Boltzmann equation in r2SCAN+U run on Mg₃MnO₄ (Pm-3m, no. 221), temperature: 300 finished: mean fractional linewidth ⟨Γ/ω⟩ at T = 300 K from the r2SCAN+U phonon Boltzmann equation = 1.37 %, wave-like tunneling fraction of the lattice thermal conductivity at 300 K from the Boltzmann transport equation with r2SCAN+U = 2.22 %
Boltzmann equation in r2SCAN+U run on MnAlAsO₆ (P312, no. 149), temperature: 300 finished: mean fractional linewidth ⟨Γ/ω⟩ at T = 300 K from the r2SCAN+U phonon Boltzmann equation = 0.85 %, wave-like tunneling fraction of the lattice thermal conductivity at 300 K from the Boltzmann transport equation with r2SCAN+U = 1.26 %
Boltzmann equation in r2SCAN+U run on Ni3O4 (Cmmm), temperature: 300 finished: mean fractional linewidth ⟨Γ/ω⟩ at T = 300 K from the r2SCAN+U phonon Boltzmann equation = 1.06 %, wave-like tunneling fraction of the lattice thermal conductivity at 300 K from the Boltzmann transport equation with r2SCAN+U = 1.06 %
Boltzmann equation in r2SCAN+U run on NiSnO₃ (R3c, no. 161), temperature: 300 finished: mean fractional linewidth ⟨Γ/ω⟩ at T = 300 K from the r2SCAN+U phonon Boltzmann equation = 1.19 %, wave-like tunneling fraction of the lattice thermal conductivity at 300 K from the Boltzmann transport equation with r2SCAN+U = 1.31 %
Boltzmann equation in r2SCAN+U run on VO (Cmcm, no. 63), temperature: 300 finished: mean fractional linewidth ⟨Γ/ω⟩ at T = 300 K from the r2SCAN+U phonon Boltzmann equation = 0.60 %, wave-like tunneling fraction of the lattice thermal conductivity at 300 K from the Boltzmann transport equation with r2SCAN+U = 1.00 %
Boltzmann equation in r2SCAN+U run on CuTcO4 (Cmcm), temperature: 300 finished: mean fractional linewidth ⟨Γ/ω⟩ at T = 300 K from the r2SCAN+U phonon Boltzmann equation = 8.29 %
Boltzmann equation in r2SCAN+U run on Ni₂Pd₃O₈ (R-3m, no. 166), temperature: 300 finished: mean fractional linewidth ⟨Γ/ω⟩ at T = 300 K from the r2SCAN+U phonon Boltzmann equation = 1.66 %, wave-like tunneling fraction of the lattice thermal conductivity at 300 K from the Boltzmann transport equation with r2SCAN+U = 2.47 %
Boltzmann equation in r2SCAN+U run on NiCr2O7 (P21/c), temperature: 300 finished: mean fractional linewidth ⟨Γ/ω⟩ at T = 300 K from the r2SCAN+U phonon Boltzmann equation = 1.86 %, wave-like tunneling fraction of the lattice thermal conductivity at 300 K from the Boltzmann transport equation with r2SCAN+U = 11.37 %